{"formula": "a single Mo adatom on Cu(100) with In in a quarter of its top layer", "xc": "r2SCAN+rVV10", "remark": "this method missed its lab check on metal adatoms; the adatom is metastable, as it's lower once it enters or rearranges the surface; the adatom is partly embedded, or the surface buckles under it; functionals disagree on its spin; the added element's arrangement is assumed", "ΔE_ads from the free atom (negative = exothermic) [eV]": -2.547}
{"formula": "single Cu adatom on a 1-ML pseudomorphic Al overlayer on Ru(0001)", "xc": "r2SCAN+rVV10", "remark": "this method missed its lab check on metal adatoms; the added element's arrangement is assumed", "ΔE_ads from the free atom (negative = exothermic) [eV]": -3.092}
{"formula": "O_1 on monolayer WSe₂", "xc": "r2SCAN+rVV10", "remark": "not checked against measurements", "ΔE_ads from the free atom (negative = exothermic) [eV]": -3.160}
{"formula": "lone O ad-atom on Ir(111)", "xc": "r2SCAN+rVV10", "remark": "not checked against measurements", "ΔE_ads from the free atom (negative = exothermic) [eV]": -4.705}
{"formula": "Ru/Mo(110) (single adatom, 1.5% biaxial tensile strain)", "xc": "PBEsol", "remark": "the same calculation in r2SCAN+rVV10 missed its lab check on metal adatoms", "ΔE_ads from the free atom (negative = exothermic) [eV]": -7.240}
{"formula": "single W adatom on W(110) with a 3:1 W:In mixed surface layer", "xc": "RPBE", "remark": "the same calculation in r2SCAN+rVV10 missed its lab check on metal adatoms; the adatom is metastable, as it's lower once it enters or rearranges the surface; the added element's arrangement is assumed", "ΔE_ads from the free atom (negative = exothermic) [eV]": -6.003}
{"formula": "Cu/Rh(111) (single adatom, 3% biaxial compression)", "xc": "PBEsol", "remark": "the same calculation in r2SCAN+rVV10 missed its lab check on metal adatoms", "ΔE_ads from the free atom (negative = exothermic) [eV]": -3.364}
{"formula": "Ir/Co(0001) (single adatom, 1.5% biaxial tensile strain)", "xc": "RPBE", "remark": "the same calculation in r2SCAN+rVV10 missed its lab check on metal adatoms", "ΔE_ads from the free atom (negative = exothermic) [eV]": -5.037}
{"formula": "lone Ag ad-atom on Ta(110)", "xc": "RPBE", "remark": "the same calculation in r2SCAN+rVV10 missed its lab check on metal adatoms", "ΔE_ads from the free atom (negative = exothermic) [eV]": -2.607}